Computed values

| crystal | symmetry | system | functional | remark | result |
|---|---|---|---|---|---|
| ZrPtPdIn | No. 216 | Pt$_\text{In}^{0}$, simulation box of 32 atoms | GGA-PBEsol | - | density of states within about 0.4 eV of the Fermi level 0.573 states/eV per atom |
| Pd$_9$AgSn$_2$ | No. 123 | Co$_\text{Pd}$ (site 2 of 4), 1/18 substitution | GGA-PBEsol | - | density of states within about 0.4 eV of the Fermi level 0.818 states/eV per atom; spin polarisation near the Fermi level -17.86 %; net spin moment of the cell 2.369 μB; largest spin moment on one atom 1.695 μB |
| Ta2Re3W2 | Cm | - | HSE06 hybrid DFT | - | density of states within about 0.4 eV of the Fermi level 0.436 states/eV per atom; energy of mixing from Ta2W5 and Ta2Re5 in the C2/m structure -68.53 meV/atom |
| Mg$_2$Sc$_2$Ir$_4$B | No. 139 | - | HSE12 | - | density of states within about 0.4 eV of the Fermi level 0.162 states/eV per atom |
| ordered Ta$_{0.75}$Nb$_{0.25}$Co$_2$ | No. 115 | Zr$_\text{Ta}$ (next to 12 Co and 4 Ta), 1/6 substitution | r2SCAN meta-GGA | - | density of states within about 0.4 eV of the Fermi level 0.998 states/eV per atom; spin polarisation near the Fermi level 1.47 %; net spin moment of the cell 23.98 μB; largest spin moment on one atom 1.509 μB |
| Y$_5$Sb$_3$ | No. 193 | V$_\text{Sb}^{0}$, simulation box of 32 atoms | r2SCAN+SOC | - | density of states within about 0.4 eV of the Fermi level 0.814 states/eV per atom |
| antiperovskite La3InN | Pm-3m | C substituting for N, 25% C | r2SCAN meta-GGA | - | density of states within about 0.4 eV of the Fermi level 0.472 states/eV per atom |
| Mg3Y3PtPd2 | P31m | neutral Mg-on-Pd antisite, 54-atom cell | DFT-LDA | - | density of states within about 0.4 eV of the Fermi level 0.748 states/eV per atom |
| TaWCo$_4$ | No. 186 | - | HSE06 hybrid DFT | - | density of states within about 0.4 eV of the Fermi level 0.755 states/eV per atom |
| Ge$_5$Si$_2$C | No. 6 | Al$_\text{Ge}$ (site 4 of 5), 2.5% Al-doped | N12 | - | density of states within about 0.4 eV of the Fermi level 0.128 states/eV per atom |
| TiNb$_3$C$_2$As$_2$ | No. 156 | - | WC | - | density of states within about 0.4 eV of the Fermi level 0.316 states/eV per atom |
| NiAgS4 | P2/c | neutral Ag vacancy, 24-atom cell | r2SCAN meta-GGA | - | density of states within about 0.4 eV of the Fermi level 0.564 states/eV per atom |
| FePd$_6$Al | No. 123 | - | r2SCAN meta-GGA | - | density of states within about 0.4 eV of the Fermi level 0.688 states/eV per atom; spin polarisation near the Fermi level -17.10 %; largest spin moment on one atom 3.578 μB |
| Nb2TaMo6 | C2/m | - | GGA-PBEsol | - | density of states within about 0.4 eV of the Fermi level 0.535 states/eV per atom |
| Ir$_3$PtAl$_4$ | No. 123 | - | HSE12s | - | density of states within about 0.4 eV of the Fermi level 0.131 states/eV per atom |
| TiMoAlN | No. 186 | vanadium-on-molybdenum substitution, 1/8 substitution | optB88-vdW | - | density of states within about 0.4 eV of the Fermi level 0.594 states/eV per atom |
| Zr$_7$P$_4$ | No. 2 | - | HISS | - | density of states within about 0.4 eV of the Fermi level 0.436 states/eV per atom |
| YPdTl | No. 157 | Pd$_\text{Tl}^{0}$, simulation box of 27 atoms | r2SCAN+SOC | - | density of states within about 0.4 eV of the Fermi level 0.586 states/eV per atom |
| Zr$_6$Al$_2$P | No. 189 | - | r2SCAN meta-GGA | - | density of states within about 0.4 eV of the Fermi level 0.912 states/eV per atom; shear modulus (Hill average) 60.18 GPa; Young's modulus (Hill average) 154.5 GPa; elastic constant C11 196.3 GPa; elastic constant C12 58.69 GPa; elastic constant C13 100.5 GPa |
| Ti$_{10}$Ga$_6$N | No. 162 | Mn$_\text{Ti}$ (site 1 of 3), 1/20 substitution | r2SCAN meta-GGA | - | density of states within about 0.4 eV of the Fermi level 0.804 states/eV per atom |
| D019 WIr3 | P63/mmc | Fe substituting for Ir, 1 in 18 | DFT-LDA | - | density of states within about 0.4 eV of the Fermi level 0.586 states/eV per atom; net spin moment of the cell 0.000 μB; largest spin moment on one atom 0.000 μB |
| Sr2NiAuN | P4/mmm | neutral H interstitial, 30-atom cell | r2SCAN+SOC | - | density of states within about 0.4 eV of the Fermi level 0.494 states/eV per atom |
| Nb2MoVS8 | Imm2 | - | HSE06+D3(BJ) | - | density of states within about 0.4 eV of the Fermi level 0.435 states/eV per atom |
| Pt$_7$Cu | No. 225 | Sc$_\text{Pt}$ (next to 12 Pt), 1/28 substitution | HSE06 hybrid DFT | - | density of states within about 0.4 eV of the Fermi level 0.741 states/eV per atom |
| La2AgAl7 | P-4m2 | - | r2SCAN meta-GGA | - | density of states within about 0.4 eV of the Fermi level 0.341 states/eV per atom |
| BaCa$_6$Mg$_2$ | No. 123 | V$_\text{Ca}^{0}$ (site 3 of 3), simulation box of 36 atoms | HSE06 hybrid DFT | - | density of states within about 0.4 eV of the Fermi level 0.939 states/eV per atom |
| Sr$_2$AgCu$_3$P$_4$ | No. 115 | V$_\text{Cu}^{0}$ (5-fold site), simulation box of 30 atoms | r2SCAN meta-GGA | - | density of states within about 0.4 eV of the Fermi level 0.365 states/eV per atom |
| ordered Hf$_{0.125}$Zr$_{0.875}$N | No. 187 | C$_\text{N}$ (site 2 of 4), 4.17% C-doped | GGA-PBEsol | - | density of states within about 0.4 eV of the Fermi level 0.265 states/eV per atom |
| CuNi$_2$GeO$_6$ | No. 146 | V$_\text{O}^{0}$ (site 2 of 2), simulation box of 40 atoms | r2SCAN meta-GGA | doubtful | density of states within about 0.4 eV of the Fermi level 0.259 states/eV per atom; spin polarisation near the Fermi level 75.41 %; net spin moment of the cell 8.002 μB; largest spin moment on one atom 1.466 μB |
| TaV$_3$Pt$_4$ | No. 42 | - | GGA-PBEsol | - | density of states within about 0.4 eV of the Fermi level 0.928 states/eV per atom; energy of mixing from VPt and TaPt in the Pmma structure 5.411 meV/atom |
| NbW3MoC5 | P3m1 | neutral C vacancy (site 3 of 5), 40-atom cell | HSE06 hybrid DFT | - | density of states within about 0.4 eV of the Fermi level 0.223 states/eV per atom |
| ordered Ba$_{0.875}$Ca$_{0.125}$ | No. 225 | - | HISS | - | density of states within about 0.4 eV of the Fermi level 1.404 states/eV per atom |